Crystal; Case; Functional; Remark; ETS − E(gas-phase reactant) [eV]
reaction Ru(cymene)(chd)* → Ru(cymene)* + chd* on Ru(10-15) precovered with 5.9 CO per nm²; 1.69 nm² cell, chd: 1,3-cyclohexadiene, cymene: p-cymene; r2SCAN+rVV10//rev-vdW-DF2; "the same calculation in rev-vdW-DF2 missed its lab check on clean surfaces' barriers; any barrier to entering the layer is left out"; -4.58